formula	space group	case	theory	remark	result
CuIn3As2Te2	P-4m2	Hg substituting for Cu, 1 in 4	HSE06 hybrid DFT	-	calculated widest gap in the density of states around EF 0.327 eV; calculated E_LUMO − E_HOMO 0.000 eV
TaFePb2O6	Amm2, No. 38	neutral lead vacancy, 30-atom simulation cell	HISS	not the ground state	calculated widest gap in the density of states around EF 1.063 eV; calculated E_LUMO − E_HOMO 1.063 eV; total spin magnetic moment of the cell 13 μ_B; maximum local spin moment 4.189 μ_B
Al2In6P5Sb3	Pm, No. 6	gallium at the indium position (site 5 of 6), 1/12 substitution	r2SCAN meta-GGA	-	a 7.361 Å; b-axis lattice constant 4.248 Å; length of lattice vector c 14.16 Å; mean dopant–neighbour distance over the 4 closest atoms 2.487 Å; per-atom volume change ΔV/V0 -1.255 %
La2Cr2CSi2	I4/mmm	neutral Cr vacancy, 35-atom cell, from the pure elements	MACE-MPA-0 (machine-learned potential)	-	formation energy 2.40 eV
MgPSe3	R-3, No. 148	-	r2SCAN+D3(BJ)	doubtful: two programs disagree under rVV10	effective mass of electrons 0.62 m₀
Ta5Ru6Pt	Immm	(010) surface, 10.2 Å film	DFT (PBEsol)	-	calculated band gap 0.00 eV
FeTiBa2O6	Fm-3m, No. 225	neutral iron vacancy, 40-atom simulation cell	HSEsol	-	total spin magnetic moment of the cell 12.95 μ_B; maximum local spin moment 3.216 μ_B
HfRb2Cl6	-	(10-11)-cut slab, thickness ≈ 12 Å, indexed as {111} in the underlying cubic cell, Cs substituted for the outermost Rb	HSE12	-	calculated minimum direct energy gap 6.001 eV
GdOs2	P63/mmc	-	r2SCAN meta-GGA	-	calculated band gap 0.00 eV
Sc5RhPd4	P4/mmm	neutral Sc-on-Pd antisite (14-fold site), 40-atom cell, from the pure elements	r2SCAN+SOC	doubtful: it includes the strain energy of another functional's geometry	formation energy 2.61 eV
TaSn3S8	P2/m	Cl substituting for S (site 1 of 4), 1 in 16	r2SCAN+D3(BJ)	-	a 6.468 Å; b-axis lattice constant 3.608 Å; length of lattice vector c 11.66 Å; mean dopant–neighbour distance over the 3 closest atoms 2.741 Å; per-atom volume change ΔV/V0 0.675 %
Zr3Hf2S7Se3	Cm, No. 8	two-dimensional structure, thickness 1 layer	r2SCAN+rVV10	-	conduction band minimum below the vacuum level 5.16 eV
In2Se5	P1	Bi substituting for Se (site 4 of 5), 1 in 20	r2SCAN+D3(BJ)	-	a 4.080 Å; b-axis lattice constant 7.998 Å; length of lattice vector c 12.42 Å; mean dopant–neighbour distance over the 2 closest atoms 2.794 Å; per-atom volume change ΔV/V0 0.348 %
ReBe2	P63/mmc, No. 194	(10-10) surface plane, 3.8 Å thick	DFT (PBEsol)	-	surface energy 3.89 J/m^2
ordered In0.8Ga0.2As	R3m, No. 160	(11-20) surface plane, 4.2 Å thick	DFT (PBEsol)	-	conduction band minimum below the vacuum level 3.65 eV
Ca3Al2P4	C2/c	Se substituting for P (6-fold site), 1 in 16	MS0	-	calculated widest gap in the density of states around EF 1.734 eV; calculated E_LUMO − E_HOMO 0.000 eV